Simulation summary

[GGA-PBEsol] AlNbRu2 (P4/mmm, no. 123), uniaxial strain ∥ [100]: -1.2%: calculated band gap = 0.00 eV
[r²SCAN] Co2Si2Zr (I4/mmm, no. 139): calculated band gap = 0.00 eV